We ran r2SCAN ΔSCF on r2SCAN+rVV10 geometries on an O atom (in C4H10GaO3; bonded to C and O) of the adsorbed product of the step O-GaEt2* + O3 → O-GaEt(CH2CH2-OOOH)* (earlier: GaEt3 binds at O-H and loses Et as C2H6) on hydroxylated β-Ga2O3(010) (5.8 terminal OH/nm², 5.8 bridging OH/nm²) (adsorbed at an areal density of 0.73/nm²) (remark: its lab check passed, but had no case like this; the product may have lower forms) and found that its O 1s core-level shift excluding final-state screening, relative to the same line of the substrate is 2.41 eV. When the reaction 1/2 N2(g) → N(surface) on N/Mo(211) with 1.0 N atoms nm⁻² adsorbed on the originally clean surface (0.97 nm^2 surface supercell) is calculated with RPBE//r2SCAN+rVV10 (remark: r2SCAN+rVV10 missed its lab check; r2SCAN+rVV10's magnetism here may be an artefact), the average reaction energy from zero to this coverage is -1.02 eV. We ran PBEsol + non-self-consistent spin-orbit coupling on rescaled r2SCAN geometries on a free-standing 1.03 nm thick (100) film of Ta2Si (I4/mcm) (10 atomic layers, both faces Si-terminated) and found that its electronic density of states at the Fermi energy, N(EF) is 0.439 states/(eV atom). We ran HSE06 on r2SCAN geometries on an O atom (bonded to 4 Zn; 3.80 Å from the defect) at an O vacancy holding one H (charge -1; as H on metal; the missing O was bonded to 5 Zn; nearest metals Zn at 2.0 Å, Zn at 2.0 Å, Zn at 2.2 Å, Zn at 2.4 Å and Zn at 2.5 Å) in non-crystalline Ga-Zn oxide of metal composition Ga:Zn = 1:5 (remark: such values missed their lab check; a learned potential made the glass; it may ionize in a larger cell; metals trap two of the electrons, and in HSE06 such forms are almost never as stable as charge +1) and found that its ¹⁷O quadrupolar coupling constant C_Q is -2.78 MHz. We ran RPBE//rev-vdW-DF2 on the reaction Ru(dmpd)2* → Ru(CH3C(CH)CHC(CH2)CH3)(dmpd)* + H* on Ru(10-15) precovered with 5.9 NH per nm² (1.69 nm² cell, dmpd: 2,4-dimethylpentadienyl) (remark: the layer rearranges into a higher form than its reference, and a lower one may exist; the search may have missed a lower arrangement of the layer; it binds differently on the clean surface) and found that its coverage-induced shift of the transition-state energy from its clean-surface value, both relative to the gas phase is 3.38 eV. When a pair made of a S-on-C substitution and a vanadium-on-Si substitution in 4H-silicon carbide (4H polytype, charge +1, spin 1, on the quasi-cubic site of C and the quasi-cubic site of Si, about C3v symmetry, nucleus: C with 3 Si at 1.84 to 1.85 Å and 1 V at 1.98 Å, 1.98 Å from the atom with the most spin, mean of 3 alike) is calculated with DD-PBE0 on HSE06 geometries, the isotropic ¹³C hyperfine coupling constant is -9.90 MHz, the dipolar ¹³C hyperfine coupling constant T (A∥ = a_iso + 2T) is 1.60 MHz and the site spin magnetisation (Voronoi-cell integration) is 0.007 electrons. We ran LAK on r2SCAN geometries on a Zn atom (bonded to 4 O; 2.86 Å from the defect) at an O vacancy holding two H (charge +2; as one H on metal and a hydroxyl; the missing O was bonded to 1 Ga and 2 Zn; nearest metals Ga at 1.9 Å, Zn at 2.0 Å, Zn at 2.5 Å, Ga at 3.3 Å and Zn at 3.4 Å) in a-In–Ga–Zn–O with cation ratio In:Ga:Zn = 1:1:2 (remark: such values missed their lab check; a learned potential made the glass) and found that its ⁶⁷Zn quadrupole coupling constant (C_Q) is -21.0 MHz. When H_i near the Al2O3/In0.5Ga0.5As(110) interface (0.1 Å into the amorphous Al2O3 from interface 2, the lower (110) face of In0.5Ga0.5As against Al2O3, bonded to 1 As at charge +1, bonded to 1 As at charge -1) is calculated with r²SCAN (remark: one site in one model; shallow levels aren't counted), the stable charge state across the In0.5Ga0.5As band gap is 1 e. We ran rev-vdW-DF2 on AlI3 adsorbed on the CH2CHCH2-precovered (3.3 nm⁻²), Al/Co-terminated CoAl(110) surface (cell cross-section 0.91 nm^2) and found that its minimum adsorbate–surface Al–Co distance is 2.34 angstrom, its nearest-neighbour distance from adsorbate Al to surface Al is 3.11 angstrom, its minimum adsorbate–surface I–Co distance is 2.64 angstrom and its d_max(Al-I) within the adsorbate is 2.75 angstrom. We ran HSE06 on r2SCAN geometries on a Ga atom (bonded to 4 O; 3.09 Å from the defect) at interstitial H (charge +1; as a hydroxyl; nearest metals Zn at 2.4 Å, Zn at 2.5 Å, Zn at 2.7 Å, Zn at 2.8 Å and Ga at 3.1 Å) in amorphous In-Ga-Zn oxide (In:Ga:Zn = 3:1:2) (remark: such values missed their lab check; a learned potential made the glass) and found that its C_Q(⁷¹Ga) is 18.0 MHz. We ran PBEsol on polar orthorhombic (Pca21) Hf0.5Zr0.5O2 with uncompensated vacancies on 1.56% of the O sites ((111) film at +2% biaxial strain, one quasi-random Hf16Zr16O63 cell, uniform polarization reversal through the tetragonal structure) (remark: the same calculation in r2SCAN+rVV10 missed its lab check; real films switch at far lower fields) and found that its forward-switching intrinsic Ec, from the steepest gradient of the energy–polarization path is 10.8 MV/cm and its ideal coercive field from the steepest point of the switching energy profile, backward is 10.4 MV/cm. We ran r2SCAN+rVV10//rev-vdW-DF2 on the surface reaction CHCHO_ads → HCO_ads + CH_ads over Rh(100) (remark: the same calculation in rev-vdW-DF2 missed its lab check) and found that its activation energy from the adsorbed reactant is 1.20 eV. We ran r²SCAN on an O atom (bonded to 4 Ga; 2.71 Å from the defect) at an O vacancy (charge 0; the missing O was bonded to 1 In and 2 Ga; nearest metals Ga at 1.6 Å, In at 1.7 Å, Ga at 1.9 Å, Ga at 3.0 Å and Ga at 3.4 Å) in non-crystalline In-Ga oxide of metal composition In:Ga = 1:2 (remark: not checked against measurements; a learned potential made the glass; with the core hole its sign may differ) and found that its initial-state oxygen 1s core-electron binding energy minus its mean value in the film without defects is 0.53 eV and its change in the atom's initial-state O 1s binding energy on introducing the defect is 0.01 eV. When a Cu-on-Y substitution (Cu_Y) in cubic yttria (Ia-3) (charge +2, spin 1, on the Y site with 6 O at a mean 2.28 Å, about C1 symmetry, nucleus: Cu with 4 O at 1.85 to 1.90 Å, part of the defect, 3.05 Å from the atom with the most spin) is calculated with r2SCAN on HSE06 geometries (remark: transition-metal guests' couplings missed their lab check; a lower, rearranged state exists), the Fermi contact contribution to the ⁶³Cu hyperfine coupling is -0.15 MHz and the axial hyperfine parameter b of copper-63 (A∥ = a_iso + 2b) is 4.69 MHz. When a surface O atom (bonded to 3 Hf, and to Si of the adsorbate; 0.5 Å below the adsorbate-free surface's top heavy atom) beside intact adsorbed SiH(NMe2)3 on HfO2(-111) (monoclinic, clean surface) (adsorbed at an areal density of 0.76/nm²) is calculated with HSE06 ΔSCF on r2SCAN+rVV10 geometries (remark: its lab check passed, but had no case like this), the O 1s BE (vs. E_vac of the adsorbate-free surface, one-point calibration to experiment) is 536.01 eV and the O 1s binding energy shift relative to the substrate peak is 0.52 eV. When the aqueous conversion of [Cu(C6H18N4)]⁺ (roughly tetrahedral, singlet, ligand bound by 4 amine N) to [Cu(C6H18N4)(H2O)]⁺ (tetrahedral, singlet, ligand bound by 3 amine N) (balanced by liquid water; ligand, in any protonation state: triethylenetetramine) is calculated with r2SCAN-D4/SMD//B3LYP-D4 with no outer waters (remark: not checked against measurements), the change in standard Gibbs free energy at 25 °C is 31.2 kJ mol⁻¹. We ran r²SCAN on a monolayer of Al2S2Se adopting the α-In2Se3 structure, layer sequence Se–Al–S–Al–S from top to bottom (whole-cell coherent switching with frozen lattice, polar form: 4-fold metal down) (remark: not checked against measurements) and found that its polar-to-reversed switching barrier is 241.48 meV per 5-atom cell and its energy barrier for back-switching from the reversed polarization is 184.17 meV per 5-atom cell. We ran LDA on rescaled PBEsol geometries on a (775) slab of Co (cobalt) (Fm-3m) (vicinal to (111), no surface reconstruction) (remark: not checked against measurements) and found that its surface energy per unit area is 2.90 J m-2. As measured, Co (Fm-3m) has a mean surface energy of 2.282 J/m² (high temperature, near melting point). When the B-Ge pair (B_Si–Ge_Si) in alpha-quartz silicon dioxide (total spin moment of 1 μB in the -2 charge state and 0 μB in the -3 charge state, with a metastable structure in the -2 charge state) is calculated with DD-r2SCAN (remark: it has rearranged away from the named sites; one charge is never the lowest (negative U); the pair isn't bound at some charges; an unsure charge correction; such values missed their lab check), the relaxation energy in charge state -2, from the equilibrium geometry of charge state -3 is 1.48 eV, the Huang-Rhys parameter for charge state -2, from the relaxed geometry of charge state -3 is 35, the effective harmonic phonon energy of the q = -2 potential energy curve in the -2/-3 configuration coordinate diagram is 36 meV, the relaxation energy in charge state -3, from the equilibrium geometry of charge state -2 is 1.59 eV, the Huang-Rhys parameter for charge state -3, from the relaxed geometry of charge state -2 is 36 and the effective harmonic phonon energy of the q = -3 potential energy curve in the -2/-3 configuration coordinate diagram is 37 meV. We ran r²SCAN on S in place of Al at the NiAl(110)/AlN(000-1) (wurtzite, N-terminated) coincidence interface (on the highest-compression Al site, 1 solute per 0.93 nm², 8:11 surface-cell ratio, 12.4° in-plane rotation, AlN under 3.7% and -2.7% strain) (remark: not checked against measurements; an idealized interface, with no sites tried inside the AlN) and found that its segregation energy relative to a substitutional site in bulk NiAl (negative = favorable segregation) is -2.28 eV. When an ordered monolayer of the amine C8H19N (R-NH2 → RNH2*, R = octyl) on pristine (110) surface of rutile GeO2 is calculated with rev-vdW-DF2 (remark: not checked against measurements; sensitive to the slab's thickness; a small difference, which magnifies errors; at one density or more, not every molecule is bonded to the surface), the reaction energy per additional molecule as coverage goes from 3.74 to 4.20 nm⁻² (negative if favourable) is -0.6 eV. When the reaction Ni(tmeda)Cl* + Al(C2H5)3Cl* → Ni(tmeda)(C2H5)Cl* + Al(C2H5)2Cl* on Al-terminated Ni2Al3(10-11) (tmeda: tetramethylethylenediamine) is calculated with rev-vdW-DF2 (remark: this method missed its lab check; the path may rise further; only an estimate, as no saddle converged), the activation energy relative to the separately adsorbed reactants is 1.09 eV. When atomic N adsorbed on fluorinated wurtzite ZnO(0001), with 5.6 bridging F per nm² (areal density of adsorbates: 0.92 nm⁻²) is calculated with r2SCAN+rVV10 (remark: the slab has an unscreened polarization field; a bond of the surface opens), the E_def(surface) is 2.26 eV, the interaction energy between the distorted adsorbate and distorted surface is -4.05 eV, the non-local van der Waals contribution to the adsorption energy is -0.10 eV, the change in zero-point vibrational energy on adsorption is 0.11 eV and the highest adsorbate harmonic frequency is 1018 cm^-1. We ran r2SCAN ΔSCF on Ru on In's site in zinc-blende InP (F-43m) (charge +1, atom: In with 4 P at 2.55 to 2.63 Å, 4.1 Å from the defect) (remark: such values missed their lab check, which had only other elements; one k-point can split like atoms by about 0.3 eV) and found that its change in indium 3d binding energy from its perfect-crystal value is 0.17 eV, its initial-state term of ΔEB(In 3d) (defective minus perfect crystal) is 0.24 eV and its screening contribution to the In 3d binding-energy shift with respect to the pristine crystal is -0.07 eV. We ran HSE06+rVV10 on r2SCAN+rVV10 geometries on individual Fe atom on a free-standing 1H-WSe2 monolayer in which O occupies one Se site of the upper Se plane (remark: not checked against measurements; assumes that the spin changes freely) and found that its out-of-plane diffusion barrier across the sheet from the top side, from the landing site is 1.82 eV and its crossing barrier from the lower face to the upper face, with the landed adatom as initial state is 1.18 eV. We ran r2SCAN on PBEsol geometries on Mg on Pt's site at the 1/2⟨110⟩ 60° dislocation in Pt (platinum) (Fm-3m) (b = 1/2⟨110⟩, line direction ⟨110⟩, slip plane (111), defect spacing of 8.3 Å along the line) (remark: this method missed its lab check in other metals) and found that its Eb to the dislocation, positive if attractive is 0.02 eV. We ran r2SCAN-D4/SMD//B3LYP-D4 on the aqueous cleavage of the Sc-N bond of ScCl2(H2O)-NHSc(OH)2(H2O) (a cluster model of ScN) by OH⁻ (3 further explicit waters, etchant at 1 mol/L, hydrolysis) (remark: this method missed its lab check; the metal has fewer neighbors than in many solids, so may react far more easily than its film; the metal may hold too few waters; ωB97M-V's barriers on metals are below measured ones; forms with a further bridge, which can be much lower, were left out) and found that its Gibbs free energy barrier at 25 °C (largest rise from the reactants or any preceding minimum) is 44.5 kJ mol⁻¹ and its base-10 logarithm of the per-bond Eyring rate in s⁻¹ at 25 °C and an etchant concentration of 1 mol L⁻¹ is 5.0. We ran optB88-vdW//rev-vdW-DF2 on CF2C(O)CC(CF3)O(ads) → CF3C(O)CC(CF)O(ads) + F(ads) on Al/Cu-terminated θ-CuAl2(101) (remark: the same calculation in rev-vdW-DF2 missed its lab check; the surface itself rearranges) and found that its activation energy from the adsorbed reactant is 0.54 eV. When a surface Zr atom (bonded to 6 O, and to N of the adsorbate; 0.9 Å below the adsorbate-free surface's top heavy atom; one of 2 alike) beside intact adsorbed Ti(NMe2)4 on bare monoclinic ZrO2(-111) (coverage 0.75 per nm²) is calculated with r2SCAN+rVV10, the min. Zr-O bond distance is 2.09 angstrom, the max. Zr-O bond distance is 2.33 angstrom and the Zr–N(ads) bond length is 2.29 angstrom. We ran r²SCAN on Mn on Ga's site next to interstitial N in wurtzite GaN (P63mc) (charge -1, Cs symmetry, local vibrational mode: the highest of 3, mainly a stretch of N-N) and found that its mode kinetic energy fraction on N at 1.43 Å from the defect's N is 0.49, its KE(defect N)/KE(mode) is 0.48 and its vibration angle of the defect's N atom with respect to the c-axis is 84 degrees. When the etch step H2O2(g) → H2O (near the surface, with no covalent bond to it) + O (on a further Ge and a further Si), with the surface's Ge-Si parted (the first reaction of H2O2 near the Ge-Si dimer bond of (*Ge)(*Si)(*SiH)GeH) on H/Si0.5Ge0.5(100)-(2×1) at a coverage of one H on each dimer atom (at a site with one Ge that starts bonded to H at 1.54, Si at 2.40, Si at 2.46 and Ge at 2.44 Å, 1.22 nm² cell) is calculated with HSE06-D3(BJ)//r2SCAN+rVV10 (remark: its k-points omit Γ, so the gap may be too wide; one random arrangement of the alloy), the computed Eg of the thin slab before reaction, surface states included is 2.07 eV, the slab valence band maximum (VBM) including surface states, relative to vacuum, before reaction is -5.26 eV, the lowest unoccupied level of the slab relative to the vacuum level before reaction is -3.19 eV, the computed energy gap Eg of the thin slab with its surface states at the transition state is 1.45 eV and the computed band gap of the thin slab with adsorbed products, including surface states is 2.07 eV. When a Zn atom (bonded to 4 O; 2.35 Å from the defect) at interstitial H (charge +1; as a hydroxyl; nearest metals Zn at 2.4 Å, Zn at 2.4 Å, Zn at 2.5 Å, In at 2.7 Å and Zn at 2.7 Å) in non-crystalline In-Zn oxide of metal composition In:Zn = 1:5 is calculated with LAK on r2SCAN geometries (remark: such values missed their lab check; a learned potential made the glass), the ⁶⁷Zn quadrupole coupling constant (C_Q) is 13.1 MHz.